Simulation summary

Task: estimate the r2SCAN result for K4FeTe3 in P1.
Answer: mean atomic volume 37.6 Å³ per atom

Q: What does r2SCAN give for the titanium manganese zinc hydride Ti₇Mn₈ZnH₂ in Cmmm, orthorhombic?
A: The K0 is 73 GPa.

Q: What does r2SCAN+rVV10 give for Ge1 Hf1 In2 Te6 in P3, trigonal?
A: The ρ is 6.41 g/cm3, the signed distance to the hull of all other phases (positive above) is 23 meV per atom and the cohesive energy is 3.61 eV per atom.

Task: estimate the r2SCAN result for FeAgAl₂ intermetallic in P4/mmm, tetragonal.
Answer: mean atomic volume 13.9 Å³ per atom